Computed values

| Formula | Space group | Case | Theory | Remark | Result |
|---|---|---|---|---|---|
| sinoite (disilicon dinitride oxide) | - | manganese dopant on a silicon site, charge +1, spin 1, about C1 symmetry, nucleus: Si with 1 O at 1.61 Å and 3 N at 1.71 to 1.77 Å, 3.07 Å from the atom with the most spin, mean of 2 alike | r2SCAN on HSE06 geometries | - | spin density integrated over the atom's Voronoi cell 0.010 electrons |
| rhodium silicide | #62 | interstitial chlorine (Clᵢ) diffusion, host Si pushed off its site and replaced by Cl in the relaxed initial state | RPBE on rescaled r2SCAN geometries | not checked against measurements; the small cell strains the saddle, raising its energy; one hop wasn't confirmed by a DFT saddle, so a barrier may be higher | classical migration barrier in the [010] direction (no zero-point correction) 1.04 eV; energy barrier for [010] diffusion with zero-point vibrational energy from r2SCAN 1.03 eV |
| one Nb atom on substrate-free monolayer 1H-MoSe₂ with an isolated O_Se point defect in the top Se sublayer | - | - | HSE06+rVV10 on r2SCAN+rVV10 geometries | the same calculation in r2SCAN+rVV10 missed its lab check; at its deepest site the atom has taken the place of one Mo, which it pushed off; a lower state that displaces an atom of the sheet isn't counted | E_ads at the most favorable site, referenced to the isolated atom, positive for binding 4.06 eV; lowest-energy-site energy with respect to an adatom on the pristine monolayer -1.79 eV |
| non-crystalline Ga-Zn oxide of metal composition Ga:Zn = 5:1 | - | O atom (neighbours Ga at 1.91 Å (which has 4 O), Zn at 2.03 Å (4 O), Ga at 2.13 Å (5 O), Ga at 2.21 Å (5 O); 3.1 Å from the defect) at an O vacancy (charge +2; the missing O was bonded to 2 Ga and 1 Zn; nearest metals Zn at 2.2 Å, Ga at 2.4 Å, Ga at 2.9 Å, Zn at 3.3 Å and Ga at 3.3 Å), broadening of 1 eV, energy axis shifted so the ZnO peak matches experiment | r2SCAN with a full core hole | not checked against measurements; a learned potential made the glass; includes a lasting rearrangement of the glass | oxygen K-edge photoabsorption cross section at peak 1 of 3 1.67 Mb; maximum cross-section σ_max of O K-edge absorption peak 2 of 3 0.69 Mb; σ_peak (O K-edge XAS, peak 3 of 3) 0.66 Mb |
| *CHC → *C2 + *H on Ni₂Al₃(101̄1) (Al-terminated) | - | - | RPBE//rev-vdW-DF2 | not checked against measurements | energy change of the surface reaction, each species adsorbed on its own 0.44 eV |
| β-Si₃N₄(0001) at 6.0 Si-H/nm² plus 6.0 NH/nm² | - | etch step (*N)2(*NH)SiH + HCl(g) → (*N)2SiHCl···*NH2 (HCl adding across the Si-N back bond (to *NH)), supercell cross-section 1.50 nm² | RPBE//r2SCAN+rVV10 | not checked against measurements | initial-state adsorption energy Ead (negative for binding) 0.05 eV |
| PtSi(011) slab with one Nb atom substituted at the Pt site 4.0 Å below its Si-terminated surface | - | c > a > b cell setting | BEEF-vdW on rescaled rev-vdW-DF2 geometries | the same calculation in rev-vdW-DF2 missed its lab check on pure metals | ΔE_sub (Nb from Nb(s), Pt to Pt(s)) 0.74 eV |
| vitreous LaAlO₃ | - | reaction Al-O + H2S → Al-SH + H-O of one molecule with one Al-O bond, mean from a sample of 3 typical bonds | PBE0-D3(BJ) on r2SCAN+rVV10 geometries | the same calculation in r2SCAN+rVV10 missed its lab check on reaction energies; a learned potential made the glass; the search is unsure in glasses with a metal; many such bonds gave no path; at some sites the attacked bond doesn't fully break; at some sites it includes a lasting rearrangement of the glass | product-state energy with the free molecule plus empty glass as the zero of energy (negative = more stable) 1.63 eV |
| (Sr, Hf) co-substituted perovskite CaTiO₃ (1 Sr on Ca sites and 1 Hf on Ti sites per 8 formula units) | - | one special quasirandom structure, stress-free, space group P1, pseudo-cubic axes ordered a ≤ b ≤ c | DFT (PBEsol) | not checked against measurements; the perovskite cell's tilts and polarity may come from its cation order | mean octahedron–anion–octahedron bond angle 153.9 deg; maximum absolute deviation of the lattice angles α, β, γ from 90° 1.0 deg |
| zinc-blende gallium arsenide | #216 | platinum dopant on a gallium site, charge 0, spin 3/2, about Td symmetry, nucleus: As with 4 Ga at 2.45 to 2.46 Å, 6.18 Å from the atom with the most spin, mean of 12 alike | PBEsol on HSE06 geometries | the ground state is unsure | ⁷⁵As NQCC 5.74 MHz; spin density integrated over the atom's Voronoi cell 0.033 electrons |
| amorphous W₃₉Si₂₃N₃₈ with one added La atom | - | inserted into the largest voids, then relaxed, average over sites | PBEsol on r2SCAN geometries | the same calculation in r2SCAN missed its lab check; a learned potential made the glass; the glass settled further at some sites; some hops end in hardly any well; an estimate, as the glass settled further at some sites; single hops understate the barrier to diffusion | E_sol(TS) of the lowest-barrier hop, ref. bulk La 1.20 eV |
| Ag₃Sn | #59 | D0a, axes ordered b < c < a, [100] tension with all other stress components relaxed to zero | RPBE | - | σ_true at 9.4% tensile strain 2.12 GPa; σ_true at 10% tensile strain 2.11 GPa; σ_true at 10.3% tensile strain 2.09 GPa; σ_true at 10.6% tensile strain 2.04 GPa; σ_true at 11.2% tensile strain 1.86 GPa; σ_true at 12.5% tensile strain 1.44 GPa |
| pristine Rh(111) slab | - | band of the antisymmetric Ru-C stretch of CH bonded to two C and Ru (mixed with the skeletal bend at CH bonded to two C and Ru; 2 modes per cell) at the reacting site after the step RuCp2 → Ru(C5H5)* + C5H5*, supercell cross-section 1.0 nm² | rev-vdW-DF2 | not checked against measurements; the product may have lower forms | IR intensity per cell from the dynamic dipole normal to the surface 0.0 km/mol |
| a-Al₂O₃ between two TaN(001) contacts (4.8 extra O/nm²) | - | N atom (bonded to 4 Ta at 2.03 to 2.38 Å and 1 La at 2.51 Å; bonded to the added La; in the electrode's outer plane) at La on Ta's site (0.8 Å outside the electrode's outer plane) in a stack | r2SCAN meta-GGA | one small model of the interface; the stack has a lower, rebuilt form; includes a wider rearrangement of the stack; atoms move off their sites | ground-state Bader charge of N -1.73 e |
| solid V(C8H11)2 (C8H11 has SMILES CC1(C)C=C[CH-]C=C1) | - | molecular crystal, space group P21/c, 4 formula units per primitive cell | PBE0-D4//rev-vdW-DF2 | the same calculation in rev-vdW-DF2 missed its lab check on differences between like compounds | static sublimation energy without vibrational contributions 79.1 kJ mol⁻¹; ΔH_sub(298 K) estimated as ΔE_static − 2RT 74.1 kJ mol⁻¹; D4 dispersion correction to the static sublimation energy 95.1 kJ mol⁻¹ |
| amorphous InGaZnO4 (cooled at 3 K/ps) | - | In atom (bonded to 6 O; 3.65 Å from the defect) at an O vacancy with one H 2.3 Å away (charge -1; as H on metal; the missing O was bonded to 2 In and 1 Ga; the metals nearest to the vacant site are Ga at 1.4 Å, In at 1.8 Å, In at 2.2 Å, Ga at 3.3 Å and Zn at 3.5 Å) | r2SCAN meta-GGA | not checked against measurements; a learned potential made the glass; metals trap two of the electrons, and in HSE06 such forms are almost never as stable as charge +1; without the cell's charged background, about 0.2 eV higher per unit of positive charge; with the core hole its sign may differ | In 1s BE shift (initial state only) vs. mean In BE of the defect-free film -0.21 eV; initial-state In 1s core-level binding energy shift relative to the same atom in the defect-free structure -0.08 eV |
| wurtzite-type GaN with zinc substituted on 8.33% and germanium on 8.33% of the cation sites | - | fully relaxed, one Ga₄₀Zn₄Ge₄N₄₈ SQS, uniform switching through the layered hexagonal (P6_3/mmc) structure | r2SCAN+rVV10 | - | V/N_cation at the transition state 22.19 Å^3; saddle-point c/a ratio 1.422; calculated band gap (at the transition state) 1.6 eV |
| MgCl₂(101̄4) facet | - | ligand transfer Cl* + CH3COOH → CH3COO* + HCl, which hands CH3COO to a top Mg atom (originally bonded to 5 Cl), 1.56 nm^2 surface supercell | r2SCAN+rVV10 | not checked against measurements | binding energy of the reactant on the surface before reaction (negative if bound) -1.17 eV; ΔE_rxn (separated reactants → separated products) -0.01 eV; energy of the adsorbed product state with respect to the separated reactants -0.38 eV; energy to desorb the gaseous product 0.38 eV; overall reaction energy for the lowest-energy surface structure found, separated reactants to separated products -0.26 eV |
| hafnon (hafnium silicate) | - | titanium dopant on a hafnium site, N↑ − N↓ equivalent to 1 μB at q = +1 and 0 μB at q = 0 | HISS | this method missed its lab check | donor level (+1/0) above Ev 0.62 eV; donor ionization energy (+1/0) 7.59 eV |
| Hf at a Σ = 5 (001) twist boundary in fcc Cu | - | area per solute atom of 0.64 nm² | r2SCAN meta-GGA | only its sign was checked against measurements; may depend strongly on the coverage | solute-induced change in the work of separation per solute atom in the Rice-Wang model, lowest-energy site on either fracture surface (negative = embrittling) 0.59 eV; change in ideal work of separation per area, solute in its most stable free-surface site on either side 0.15 J/m^2 |
| HZO | #7 | pair made of an aluminum dopant on a zirconium site and a tantalum dopant on a hafnium site, polar orthorhombic phase, Hf and Zr in alternate (001) planes, charge +1, spin 1/2, about C1 symmetry, nucleus: Al with 6 O at 1.92 to 1.98 Å, part of the defect, 1.96 Å from the atom with the most spin | PBEsol on HSE06 geometries | a lower, rearranged state exists; the isotropic part lacks core polarization | a_iso(²⁷Al) -22.3 MHz; ²⁷Al anisotropic hyperfine constant b (A∥ = a + 2b) 0.71 MHz |
| trinickel aluminide | #221 | interstitial sulfur (Sᵢ) diffusion, in 1 bar H₂S + 1 bar H₂, dilute limit assumed, compound phases excluded | PBEsol + harmonic transition-state theory on rescaled r2SCAN geometries and vibrations | not checked against measurements; run without spin, though r2SCAN would give the crystal moments | common logarithm of the permeability coefficient in atoms per metre per second at 100 °C -18.3; common logarithm of the permeability coefficient in atoms per metre per second at 400 °C -1.1; common logarithm of the permeability coefficient in atoms per metre per second at 800 °C 6.9 |
| Si(100)(2×1) with two H atoms per dimer (one on each Si) | - | etch step (*Si)2(*SiH)Si• + SF4(g) → (*Si)2(*SiH)SiF + SF3(g) (the dangling bond taking F from SF4), supercell cross-section 1.18 nm² | HSE06-D3(BJ)//r2SCAN+rVV10 | this method missed its lab check on barriers; semilocal DFT tends to lower or remove radicals' barriers | activation energy from the adsorbed state 0.58 eV; transition-state energy relative to the separated reactants 0.11 eV |
| MnCl₂(101̄4) facet | - | reaction Mn* + 2 Cl* + 2 H(Me2amd)(g) → Mn vacancy + Mn(Me2amd)2(g) + 2 HCl(g) (Me2amd = N,N'-dimethylacetamidinate) at a top Mn atom (originally bonded to 5 Cl), 1.58 nm^2 surface supercell | ωB97M-V//r2SCAN+rVV10 | r2SCAN+rVV10 missed its lab check on which materials etch | overall energy of reaction per atom etched 4.13 eV |
| 4H-SiC | P63mc | vanadium (V, which isn't a vacancy) on Si's site next to a vacancy of C, 4H polytype, charge +2, spin 1/2, on the hexagonal site of C and the quasi-cubic site of Si, about Cs symmetry, nucleus: C with 3 Si at 1.89 to 1.90 Å and 1 V at 2.06 Å, 2.06 Å from the atom with the most spin | r2SCAN on HSE06 geometries | in a test radical the isotropic part was over 25% off the all-electron value | carbon-13 contact hyperfine coupling -17.4 MHz; b(¹³C) (where A∥ = a + 2b) 1.37 MHz |
| the reaction MoCp2Cl2* → Mo(cyclo[CCHCHCHCH])CpCl2* + H* on Mo(110) precovered with 5.7 CH3 per nm² | - | 1.75 nm² cell | r2SCAN+rVV10//rev-vdW-DF2 | the same calculation in rev-vdW-DF2 missed its lab check on clean surfaces' barriers; an adsorbed state may be short-lived | ETS − EIS, with the adsorbed reactant as initial state 0.29 eV |
| vitreous Sc₂O₃ | - | one Ar atom, at the bottleneck of one simulation cell, centered 2.05 Å from the nearest atom of the unperturbed glass, shortest guest–host contact Ar···O 2.46 Å | PBE0-D3(BJ) on r2SCAN+rVV10 geometries | not checked against measurements; a learned potential made the glass; bonds of the glass change; the gas only turns or shifts at the saddle; a lower path may be missing | overall permeation barrier along the optimal minimum-energy path (MEP) through the glass, referenced to the isolated gas species 4.56 eV; overall diffusion barrier along the optimal minimum-energy path (MEP) through the glass, referenced to the lowest-energy site 2.41 eV |
| adsorbed C₂H₅ on Ru(0001) with preadsorbed O at 9.8 atoms/nm² | - | cell cross-section 1.02 nm^2 | RPBE//rev-vdW-DF2 | the same calculation in rev-vdW-DF2 missed its lab check on clean surfaces; the layer rearranges into a higher form than its reference, and a lower one may exist | E_form using CH₄ gas and H₂ gas as references 2.27 eV; change in adsorbate binding energy from the clean surface (positive = weakened, negative = strengthened) 0.63 eV |
| non-crystalline In-Zn oxide of metal composition In:Zn = 1:3 | - | Zn atom (bonded to 4 O; to 5 O without the defect; 2.65 Å from the defect) at an O vacancy with one H 3.9 Å away (charge -1; as H on metal; the missing O was bonded to 1 In and 3 Zn; the metals nearest to the vacant site are Zn at 1.5 Å, Zn at 1.7 Å, Zn at 1.8 Å, Zn at 2.6 Å and Zn at 2.9 Å) | r2SCAN meta-GGA | not checked against measurements; a learned potential made the glass; metals trap two of the electrons, and in HSE06 such forms are almost never as stable as charge +1; without the cell's charged background, about 0.2 eV higher per unit of positive charge; with the core hole its sign may differ | Zn 1s BE shift (initial state only) vs. mean Zn BE of the defect-free film -0.16 eV; initial-state Zn 1s core-level binding energy shift relative to the same atom in the defect-free structure 0.06 eV |
| non-crystalline In-Ga oxide of metal composition In:Ga = 1:5 | - | O atom (bonded to 1 In and 2 Ga; 3.93 Å from the defect) at interstitial H (charge +1; as a hydroxyl; nearest metals Ga at 2.2 Å, Ga at 2.5 Å, In at 2.6 Å, Ga at 2.8 Å and Ga at 3.0 Å) | r2SCAN meta-GGA | not checked against measurements; a learned potential made the glass; without the cell's charged background, about 0.2 eV higher per unit of positive charge; with the core hole its sign may differ | O 1s BE shift (initial state only) vs. mean O BE of the defect-free film 0.35 eV; initial-state O 1s core-level binding energy shift relative to the same atom in the defect-free structure -0.03 eV |
| complex of Ru_Mo and a nearby H adatom in unsupported monolayer 2H-MoS₂ | - | - | HSE06 hybrid DFT | a hybrid suits the metal reservoir poorly; a lower bound, as the guest's own compounds aren't counted; not checked against measurements | formation energy in the neutral charge state (Mo-rich limit, μ_Ru from hcp Ru, μ_H from H₂ gas) 3.06 eV; formation energy in the neutral charge state (S-rich limit, μ_Ru from hcp Ru, μ_H from H₂ gas) 0.14 eV |
| an intermediate of the gas-phase ligand exchange IrCl(CO)3 + AlI3 → IrI(CO)3 + AlClI2 | - | singlet, with both the old and the new bonds, off the path | ωB97X-D3(BJ) | - | distance between the Al and Cl atoms that become bonded in the reaction 2.25 Å; MBO(Al–Cl) for the bond formed during the reaction 0.74 |